At the PBE+D3(BJ) level, hexagonal Ga2TeS (P-6m2) (+1.5% biaxial (0001) strain at constant perpendicular cell length) shows a strain energy of 3.322 meV per atom and an average in-plane normal stress (+ tensile, − compressive) of 1.460 GPa.
At the MACE-MPA-0 (machine-learned potential) level, monoclinic RuIr2Co (C2/m) ((001) biaxial strain, ε = -0.8%) shows a strain energy of 3.423 meV per atom and an average in-plane normal stress (+ tensile, − compressive) of -5.111 GPa.
According to PET-OMat-S (machine-learned potential), rhombohedral Na2BiSbO6 (R3) ((0001) biaxial strain, ε = +1%) has a strain energy of 2.041 meV per atom and an average in-plane normal stress (+ tensile, − compressive) of 2.243 GPa.
According to MACE-MPA-0 (machine-learned potential), orthorhombic WVO4 (Cmmm) (under uniaxial strain of -2.4% in the [100] direction) (remark: doubtful: it relaxed to a cell whose proportions differ from the given one's by over 8%) has a strain energy of 7.305 meV per atom and a uniaxial stress (+ tensile, − compressive) of -8.460 GPa.
At the MACE-MPA-0 (machine-learned potential) level, La2CoCuSb4 (P-4m2) (+0.75% biaxial strain in the (001) plane) shows a strain energy of 1.013 meV per atom and an average in-plane normal stress (+ tensile, − compressive) of 0.862 GPa.
At the PET-OMat-S (machine-learned potential) level, hexagonal HfMn6Sn6 (P6/mmm) (under uniaxial strain of -0.75% in the [0001] direction) shows a strain energy of 0.620 meV per atom and a uniaxial stress (+ tensile, − compressive) of -1.526 GPa.
At the PBEsol level, trigonal In2CS (P3m1) (+2% biaxial (0001) strain at constant perpendicular cell length) shows a strain energy of 9.217 meV per atom and an average in-plane normal stress (+ tensile, − compressive) of 3.554 GPa.
At the PBEsol level, monoclinic Mg3Zn3Al4N8 (C2) (uniaxial [010] strain of +3%, laterally clamped) shows a strain energy of 8.563 meV per atom and a uniaxial stress (+ tensile, − compressive) of 8.062 GPa.
According to PET-OMAD-S (machine-learned potential), Hf3TiC4 (Pmmm) (+1% biaxial strain in the (001) plane) has a strain energy of 3.633 meV per atom and an average in-plane normal stress (+ tensile, − compressive) of 4.965 GPa.
According to r²SCAN, trigonal SiGe3 (P3m1) ((0001) biaxial strain, ε = +0.75%) has a strain energy of 1.517 meV per atom and an average in-plane normal stress (+ tensile, − compressive) of 1.450 GPa.
At the GFN1-xTB (tight binding) level, rhombohedral InGaAl3As5 (R3m) ((0001) biaxial strain, ε = +1.5%) shows a strain energy of 3.514 meV per atom and an average in-plane normal stress (+ tensile, − compressive) of 1.621 GPa.
At the PET-OMAD-S (machine-learned potential) level, Ruddlesden-Popper Sr2SnO4 (I4/mmm) ((100) biaxial strain, ε = -2%) shows a strain energy of 10.74 meV per atom and an average in-plane normal stress (+ tensile, − compressive) of -6.067 GPa.
At the PBEsol level, monoclinic K2La2SiC3O12 (Pm) ((001) biaxial strain, ε = +0.75%) shows a strain energy of 0.138 meV per atom and an average in-plane normal stress (+ tensile, − compressive) of 0.348 GPa.
At the PBE+rVV10L level, tetragonal KMgScN2 (P-4m2) (under uniaxial strain of +1.6% in the [001] direction) shows a strain energy of 0.897 meV per atom and a uniaxial stress (+ tensile, − compressive) of 1.032 GPa.
According to rSCAN, rhombohedral GeSe ((0001) biaxial strain, ε = +2%) (remark: doubtful: it relaxed to a cell whose proportions differ from the given one's by over 8%) has a strain energy of 5.193 meV per atom and an average in-plane normal stress (+ tensile, − compressive) of 1.749 GPa.
At the SevenNet-0+D3(BJ) (machine-learned potential) level, rhombohedral BiSb3Te6 (R3m) (+1% biaxial (0001) strain at constant perpendicular cell length) shows a strain energy of 1.796 meV per atom and an average in-plane normal stress (+ tensile, − compressive) of 0.864 GPa.